First-principles data

Q: What does r²SCAN+rVV10 give for a free-standing (001) slab of polar orthorhombic (Pca21) HfO2 with 2 cation layers (polar axis c, with 1 × (F⁻ added on the positive face and O replaced by F on the negative face) per 26 Å² cell, faces named by its polarization as cut) (remark: not checked against measurements; the film left that phase as it relaxed, and what it became depends on the search)?
A: The excess energy per surface area (mean of both faces, relative to the crystal and free HF and H2O at 0 K) is 1.140 J/m², the energy relative to the bulk monoclinic (P21/c) phase and free HF and H2O at 0 K is 976.9 meV per cation and the vacuum level at the polarization's positive face minus that at its negative face is 0.99 eV.

Q: What does PBEsol on r²SCAN+rVV10 geometries give for a free-standing (111) slab of polar orthorhombic (Pca21) ZrO2 with 2 cation layers (polar axis c, bare) (remark: not checked against measurements; includes the effect of the field from its faces' net charge)?
A: The excess energy per surface area (mean of both faces, relative to the crystal) is 1.171 J/m² and the energy relative to the bulk monoclinic (P21/c) phase is 888.2 meV per cation.

Task: estimate the PBEsol on r²SCAN+rVV10 geometries result for a free-standing (001) slab of polar orthorhombic (Pca21) Hf0.5Zr0.5O2 with 6 cation layers (polar axis c, Hf and Zr in alternate planes, with 2 × (OH⁻ added on the positive face and H⁺ added on the negative face) per 26 Å² cell, faces named by its polarization as cut) (remark: not checked against measurements; the film left that phase as it relaxed, and what it became depends on the search).
Answer: excess energy per surface area (mean of both faces, relative to the crystal and free H2O at 0 K) 0.213 J/m² and energy relative to the bulk monoclinic (P21/c) phase and free H2O at 0 K 114.3 meV per cation

Task: estimate the one-shot HSE06 on r²SCAN+rVV10 orbitals and geometries result for a free-standing (-201) film of 4 cation layers cut from β (C2/m) Ga2O3 (indexed on a 12.2 × 3.0 × 5.8 Å cell, bare) (remark: not checked against measurements; the film left that phase as it relaxed, and what it became depends on the search).
Answer: excess energy per surface area (mean of both faces, relative to the crystal) 0.960 J/m² and energy relative to the bulk β (C2/m) phase 335.7 meV per cation